Calculated properties

DFT-HSE06 gives a (010) slab of Zr2Ti2C3 (space group #12) (film thickness 8.1 Å) (remark: doubtful: it includes the strain energy of another functional's geometry) a surface energy σ of 3.15 J m⁻². DFT-r2SCAN gives a (010) slab of Pd2In (space group #62) (film thickness 4.2 Å) (remark: doubtful: the cells may differ in a second way, such as a distortion that only some of them made, so their differences needn't come from the stated change) a surface energy σ of 1.33 J m⁻². DFT-HSE06 predicts that the (100) surface of ZrCoSi3 (space group Cmmm) (5.7 Å film) (remark: doubtful: it includes the strain energy of another functional's geometry) has a surface energy σ of 2.13 J m⁻². PET-OMat-S (machine-learned potential) predicts that the (11-20) surface of delta-Al3Ni2 (space group P-3m1) (4.0 Å film) has a surface energy σ of 1.60 J m⁻². DFT-PBEsol gives the (11-20) surface of SrCuP (space group P-6m2) (18.2 Å film) a surface energy σ of 1.03 J m⁻². DFT-HSE06 gives a (10-11) slab of Ir3Cu2 (space group #166) (film thickness 4.6 Å) (remark: doubtful: it includes the strain energy of another functional's geometry) a surface energy σ of 2.58 J m⁻². DFT-PBEsol gives a (10-10) slab of IrCo (space group #164) (film thickness 6.9 Å) a surface energy σ of 2.66 J m⁻². DFT (LDA) predicts that a (11-20) slab of Li2Ba2SbBi (space group #187) (film thickness 9.8 Å) (remark: doubtful: it includes the strain energy of another functional's geometry) has a surface energy σ of 0.68 J m⁻². r2SCAN+rVV10 gives a (100) slab of Ir4Co5 (space group #139) (film thickness 7.7 Å) a surface energy σ of 3.21 J m⁻². DFT-HSE06 predicts that a (100) slab of HfZr2N (space group #36) (film thickness 4.8 Å) (remark: doubtful: it includes the strain energy of another functional's geometry) has a surface energy σ of 2.15 J m⁻². MACE-MPA-0 (machine-learned potential) gives a (001) slab of FeCo5Ga6 (space group #71) (film thickness 12.0 Å) a surface energy σ of 1.53 J m⁻². DFT-PBEsol gives the (11-20) surface of Y2Cu6Al (space group P-3m1) (10.7 Å film) a surface energy σ of 1.57 J m⁻².